DFT results

Within r2SCAN on r2SCAN+rVV10 geometries, a Cl atom (in Cl4W; bonded to W, and to Hf of the surface; Cl-W 2.64 Å, Cl-surface Hf 2.59 Å) of the adsorbed product of the step O-H* + WCl5 → O-WCl4* + HCl on hydroxylated m-HfO₂(-111) slab with 2.3 singly coordinated and 2.3 bridge-bonded OH groups per nm² of surface (coverage 0.76 per nm²) (remark: the product may have lower forms) is found to have a ground-state Bader charge of Cl of -0.66 e, an atoms-in-molecules (AIM) charge on Cl with the core vacancy present and its charge counted of 0.03 e and a number of electrons gained by the adsorbate on core-hole formation from Bader analysis, which overestimates the charge transfer of 0.27.